Computed values

WSi₂ (No. 139), Hf dissolved, Δμi ≤ 0 and vacancy E_f ≥ 0 as the only bounds on the rich limits, no limits from other compounds by PBEsol on r²SCAN geometries (remark: the same calculation in r2SCAN missed its lab check; may not be converged with the cell's size; this route is in doubt) → activation energy for W-vacancy-mediated diffusion at equilibrium under W-rich conditions, referenced to the most stable site 9.86 eV, activation energy for W-vacancy-mediated diffusion at equilibrium under Si-rich conditions, referenced to the most stable site 8.52 eV